η2-CuAl [C2/m] was studied in DFT-r2SCAN, where its lattice constant a equals 11.975 Å, its lattice constant b equals 4.0657 Å and its lattice constant c equals 6.8544 Å. Within DFT (LDA), perovskite SrTiO₃ with 2 Gd substituting for Sr and 1 Sr vacancy per 4 formula units (configuration: lowest-energy found, stress: none, space group: Pm, axes: pseudocubic (a ≤ b ≤ c)) (remark: not checked against measurements) is found to have a lattice constant a of 3.761 Å, a lattice constant b of 3.789 Å, a lattice constant c of 3.823 Å, a volume per formula unit of 54.47 Å³, a mean bond angle at the anions that join octahedra of 154.6 degrees and a largest deviation of a cell angle from 90° of 1.0 degrees. wurtzite-structure BeO (at zero stress) was studied in r2SCAN+rVV10, where its lattice constant a equals 2.687 Å and its lattice constant c equals 4.365 Å. LuRh₃C [Pm-3m] was studied in DFT-r2SCAN, where its lattice constant a equals 4.118 Å. the (11-20)-oriented 180° domain wall in Al₀.₆₆₇Gd₀.₃₃₃N with the wurtzite structure (armchair IDB, one randomly generated alloy supercell, N = 240 sites) was studied in r2SCAN+rVV10, where its lattice constant a (of a single domain) equals 3.362 Å and its lattice constant c (of a single domain) equals 5.193 Å. Within DFT-r2SCAN, zinc blende GaN with Sr on 8.33% of the cation sites and Zr on 8.33% of the cation sites (stress-free, one quasi-random Ga40Sr4Zr4N48 cell) (remark: not checked against measurements) is found to have a lattice constant a of 4.620 Å. Within DFT (LDA), a SrTiO₃/BaTiO₃ superlattice (perovskite structure, (110) orientation) (3 and 1 cation planes in turn, stress-free, space group Pm, pseudocubic axes a ≤ b) (remark: not checked against measurements) is found to have a lattice constant a of 3.879 Å, a lattice constant b of 3.879 Å, a lattice constant c of 3.875 Å, a volume per formula unit of 58.32 Å³, a mean bond angle at the anions that join octahedra of 175.6 degrees and a largest deviation of a cell angle from 90° of 0.1 degrees. h-BN-like Al₀.₈₃Sc₀.₁₇N with 4.17% Y substitution on the cation sublattice, layers constrained to be planar (unstressed, disorder represented by a single Al₃₈Sc₈Y₂N₄₈ quasirandom cell) was studied in r2SCAN+rVV10 (remark: not checked against measurements), where its lattice constant a equals 3.387 Å and its lattice constant c equals 4.274 Å. Within r2SCAN+rVV10, polar orthorhombic (Pca21) ZrO2 with Sc on 6.25% of the cation sites and compensating vacancies on 1.56% of the O sites ((001) film at +3% biaxial strain, one quasi-random Zr30Sc2O63 cell) (remark: not checked against measurements) is found to have a lattice constant a of 5.418 Å, a lattice constant b of 5.212 Å and a lattice constant c of 5.011 Å. Al₂O₃ [R-3c] (corundum prototype, Strukturbericht D5_1) was studied in RPBE, where its lattice constant a equals 4.838 Å and its lattice constant c equals 13.217 Å. In the lab, it shows a = 4.758, c = 12.991 Å (α). Within DFT-r2SCAN, Zr-substituted wurtzite GaN (cation-site fraction 6.25%) with compensating cation vacancies (cation-site fraction 2.08%) (unstressed, disorder represented by a single Ga₄₄Zr₃N₄₈ quasirandom cell) (remark: not checked against measurements) is found to have a lattice constant a of 3.214 Å and a lattice constant c of 5.204 Å. wurtzite AlN with 16.7% Be and 16.7% Ge on the cation sublattice (unstressed, disorder represented by a single Al₃₂Be₈Ge₈N₄₈ quasirandom cell) was studied in DFT-HSE06 (remark: not checked against measurements), where its lattice constant a equals 3.066 Å and its lattice constant c equals 4.928 Å. Within DFT (LDA), w-Zn₀.₆₇Mg₀.₃₃O with 2.08% S on the anion sublattice (unstressed, disorder represented by a single Zn₃₂Mg₁₆O₄₇S quasirandom cell) (remark: not checked against measurements) is found to have a lattice constant a of 3.216 Å and a lattice constant c of 5.134 Å. RP-structured Sr₄Zr₃O₁₀ (stress-free P21/c structure, axes of the undistorted Ruddlesden-Popper cell, a ≤ b) was studied in r2SCAN+rVV10 (remark: the Ruddlesden-Popper cell can't hold tilts that may lower it), where its lattice constant a equals 4.107 Å, its lattice constant b equals 4.107 Å, its lattice constant c equals 29.092 Å and its volume per formula unit equals 245.33 Å³. Within DFT (LDA), polar orthorhombic Hf₀.₅Zr₀.₅O₂ (space group 29) with a cation-site Ti fraction of 12.5% (film orientation (001), 0% biaxial strain, Hf₁₄Zr₁₄Ti₄O₆₄ simulation cell, one quasi-random structure) (remark: not checked against measurements) is found to have a lattice constant a of 5.171 Å, a lattice constant b of 4.953 Å and a lattice constant c of 4.983 Å. Within DFT (LDA), h-BN-like AlN with 8.33% La substitution on the cation sublattice, layers constrained to be planar (epitaxially strained to the (0001) plane of the wurtzite phase at -1% biaxial strain, single Al₄₄La₄N₄₈ SQS) (remark: not checked against measurements) is found to have a lattice constant a of 3.130 Å and a lattice constant c of 4.794 Å. Within r2SCAN+rVV10, rutile TiO₂ codoped with 1 Ga_Ti and 1 Ta_Ti per 8 f.u. (lowest-energy arrangement identified, zero stress, space group Cm (No. 8), axes of the ideal rutile cell with a ≤ b) (remark: not checked against measurements) is found to have a lattice constant a of 4.601 Å, a lattice constant b of 4.601 Å, a lattice constant c of 2.971 Å, a volume per formula unit of 31.44 Å³ and a largest deviation of a cell angle from 90° of 0.2 degrees. Within r2SCAN+rVV10, Yb-doped wurtzite AlN with Yb on 16.7% of cation sites (unstressed, disorder represented by a single Al₄₀Yb₈N₄₈ quasirandom cell) (remark: not checked against measurements) is found to have a lattice constant a of 3.212 Å and a lattice constant c of 5.052 Å. Within DFT-PBEsol, CuAl2-type AgIn₂ is found to have a lattice constant a of 6.8361 Å and a lattice constant c of 5.5828 Å. When it is measured, a = 6.883, c = 5.615 Å (CuAl2 type). h-BN-like Al₀.₇₅Sc₀.₂₅N with 8.33% La substitution on the cation sublattice, layers constrained to be planar (epitaxially strained to the (0001) plane of the wurtzite phase at +3% biaxial strain, single Al₃₂Sc₁₂La₄N₄₈ SQS) was studied in DFT (LDA) (remark: not checked against measurements), where its lattice constant a equals 3.370 Å and its lattice constant c equals 4.447 Å. CaTiO₃ in its perovskite form ((001) film at +3% biaxial strain, space group Pmn21, pseudocubic axes a ≤ b) was studied in DFT-PBEsol (remark: not checked against measurements), where its lattice constant a equals 3.918 Å, its lattice constant b equals 3.918 Å, its lattice constant c equals 3.734 Å, its volume per formula unit equals 57.32 Å³ and its mean bond angle at the anions that join octahedra equals 153.3 degrees. zinc blende AlN in which O replaces 6.25% of the anions and 2.08% of the cation sites are vacant for charge compensation (fully relaxed Al₄₇N₄₅O₃ supercell) was studied in DFT-PBEsol (remark: not checked against measurements), where its lattice constant a equals 4.373 Å. polar orthorhombic (Pca21) ZrO₂ with Zn on 3.12% of the cation sites and W on 3.12% of the cation sites (unstressed, disorder represented by a single Zr₃₀ZnWO₆₄ quasirandom cell) was studied in DFT-r2SCAN (remark: not checked against measurements), where its lattice constant a equals 5.286 Å, its lattice constant b equals 5.064 Å and its lattice constant c equals 5.092 Å. Within r2SCAN+rVV10, wurtzite AlN with Gd on 33.3% of the cation sites ((0001) film at -3% biaxial strain, one quasi-random Al32Gd16N48 cell) (remark: not checked against measurements) is found to have a lattice constant a of 3.249 Å and a lattice constant c of 5.391 Å. rutile IrO₂ was studied in RPBE, where its lattice constant a equals 4.5673 Å and its lattice constant c equals 3.1925 Å. In the lab, it shows a = 4.49, c = 3.14 Å (rutile). h-BN-like AlN with 16.7% B substitution on the cation sublattice, layers constrained to be planar (epitaxially strained to the (0001) plane of the wurtzite phase at +3% biaxial strain, single Al₄₀B₈N₄₈ SQS) was studied in DFT-PBEsol (remark: not checked against measurements), where its lattice constant a equals 3.116 Å and its lattice constant c equals 4.525 Å. Zr-substituted wurtzite AlN (cation-site fraction 6.25%) with compensating cation vacancies (cation-site fraction 2.08%) (film orientation (0001), +3% biaxial strain, Al₄₄Zr₃N₄₈ simulation cell, one quasi-random structure) was studied in DFT (LDA) (remark: not checked against measurements), where its lattice constant a equals 3.228 Å and its lattice constant c equals 4.790 Å. Within DFT (LDA), polar orthorhombic (Pca21) HfO2 with Ni on 6.25% of the cation sites and compensating vacancies on 3.12% of the O sites (stress-free, one quasi-random Hf30Ni2O62 cell) (remark: not checked against measurements) is found to have a lattice constant a of 5.160 Å, a lattice constant b of 4.973 Å and a lattice constant c of 5.010 Å. Within DFT-r2SCAN, antiperovskite Y₃AlC is found to have a lattice constant a of 4.887 Å. In the lab, it shows a = 4.89 Å (perovskite). Within r2SCAN+rVV10, Sr-site co-substituted SrTiO₃ perovskite (1 Bi + 1 Li, 8-f.u. cell) (lowest-energy configuration found, zero stress, space group P4mm, pseudocubic axes with a ≤ b ≤ c) (remark: not checked against measurements) is found to have a lattice constant a of 3.881 Å, a lattice constant b of 3.881 Å, a lattice constant c of 3.957 Å, a volume per formula unit of 59.61 Å³ and a mean bond angle at the anions that join octahedra of 167.9 degrees. Within DFT-r2SCAN, rock salt AlN with Sc on 20.8% of the cation sites (stress-free, one quasi-random Al38Sc10N48 cell) is found to have a lattice constant a of 4.153 Å. Within DFT (LDA), Ruddlesden-Popper Sr2TiO4 with 1 La for Sr and 1 Sc for Ti in 4 formula units (lowest arrangement found, stress-free, space group P1, the ideal Ruddlesden-Popper cell's axes a ≤ b) (remark: not checked against measurements) is found to have a lattice constant a of 3.870 Å, a lattice constant b of 3.876 Å, a lattice constant c of 12.394 Å, a volume per formula unit of 92.96 Å³, a mean bond angle at the anions that join octahedra of 173.5 degrees and a largest deviation of a cell angle from 90° of 0.2 degrees.